Computed values

Al2BPAs2 (space group P3m1) by PBEsol -> bulk modulus 85 GPa
TiSnS2Se2 (space group Pm), pressure: 2 GPa by HISS (remark: doubtful) -> calculated smallest direct gap 1.176 eV
WNb3Si3Ge (space group Pm) by r2SCAN -> energy of formation -0.21 eV per atom
ordered ZnS0.25Se0.5Te0.25 (space group P4/mmm) by BEEF-vdW -> density of states within about 0.2 eV of the Fermi level 0.318 states/eV per atom